First-principles data

At the HSE06 hybrid DFT level, Na2GeBr2Cl2 (Cmmm) (+2% uniaxial strain along [010]) shows a calculated smallest direct gap of 3.874 eV.
According to r2SCAN meta-GGA, Na2CdSiS2Se2 (Fmm2) has an energy of formation of -0.97 eV/atom.
At the r2SCAN meta-GGA level, barium titanium trisulfide (C2/m) shows a density of 3.992 g/cm³, a mean distance to the nearest neighbour of 2.588 Å, a lattice constant a of 11.78 Å, a lattice constant b of 6.782 Å, a lattice constant c of 5.895 Å and a β of the conventional cell of 96.13 °.
At the DFT (PBEsol) level, AuSrBaAs (F-43m) shows a bulk modulus of 45 GPa.
At the DFT (PBEsol) level, FeSrF6 (R-3) (remark: doubtful: it relaxed to a cell whose proportions differ from the given one's by over 8%) shows an energy of formation of -2.68 eV/atom.
According to PET-OMat-S (machine-learned potential), Ni3CoLa4Ca2 (Cm) ((001)-plane biaxial strain: +2%, cell clamped out of plane) has an energy relative to the unstrained cell of 5.639 meV/atom and a mean in-plane stress, positive in tension of 1.608 GPa.
At the r2SCAN meta-GGA level, PtAgSb (F-43m) (in the unit cell of CuPtSb) shows a mean distance to the nearest neighbour of 2.639 Å and a mean distance from the Ag site to its 4 nearest neighbours of 2.639 Å.
According to mBEEF, CuNaF6 (R-3m) (at a pressure of 1.5 GPa) has a volume of 11.7 Å³/atom.